Computed values

Zr₂CoSi₂ (Immm, no. 71); MACE-MPA-0 (machine-learned potential); energy of formation -0.87 eV per atom
NbV₂B₆ (P6/mmm, no. 191); DFT-HSE06 (remark: doubtful: it includes the strain energy of another functional's geometry); energy of formation -0.77 eV per atom
Mg₃Cd₂ZnS₆ (P3m1, no. 156); DFT-PBEsol; energy of formation -1.05 eV per atom
Cd₃Hg₂S₄Te (R3m, no. 160); AM05; energy of formation -0.42 eV per atom
ZrVIr (Imma); DFT-r2SCAN; energy of formation -0.75 eV per atom
Y₂CuAu (Fm3̄m, no. 225); DFT-HSE06; energy of formation -0.59 eV per atom
Sc₂B (P3̄m1, no. 164); MACE-MPA-0 (machine-learned potential) (remark: doubtful: it includes the strain energy of another functional's geometry); energy of formation -0.06 eV per atom
ordered PtSe₀.₇₅S₁.₂₅ (P3m1, no. 156); r2SCAN+D3(BJ); energy of formation -0.49 eV per atom